Computed values

Formula & Symmetry & Case & Method & Remark & Result \\
\hline
AuBa2S3 & C2/m & bismuth incorporated on the gold sublattice (BiAu), substituted fraction x = 1/5 & SevenNet-0 (machine-learned potential) & - & substitutional energy -0.1 eV \\
AgAl5 & P4/mmm & neutral hydrogen in an interstitial position (H_i), 24 atoms per supercell & OFR2 & doubtful & average DOS within approximately ±0.4 eV of the Fermi level 0.337 states/eV per atom \\
Co4Fe4Ni4Pd3Pt & C2/m & - & DFT-r2SCAN & - & E_form -0.1 eV atom⁻¹ \\
AgLa6Mg5 & Cmmm & - & HSE12s & - & average DOS within approximately ±0.4 eV of the Fermi level 0.895 states/eV per atom \\
Al2Ga2Li4Se3Te5 & P1 & - & DFT-HSE06 & doubtful: it includes the strain energy of another functional's geometry & excess enthalpy over a mechanical mixture of Pc Li2AlGaTe4 and Pc Li2AlGaSe4 8.704 meV atom⁻¹ \\
CN3Nb2Ti2 & P4mm & oxygen incorporated on the nitrogen sublattice (ON) (site 3 of 3), substituted fraction x = 1/12 & DFT-PBEsol & - & substitutional energy -1.0 eV \\
NiPS & P21/c & (001) slab, 10.9 Å slab & HISS & - & average DOS within approximately ±0.2 eV of the Fermi level 0.237 states/eV per atom \\
Co2Ni4Pd & R-3m & (11-20) slab, 6.3 Å slab & r2SCAN+rVV10 & - & average DOS within approximately ±0.2 eV of the Fermi level 0.972 states/eV per atom; spin polarization around the Fermi energy -70.21 %; maximum local spin moment 2.172 Bohr magnetons \\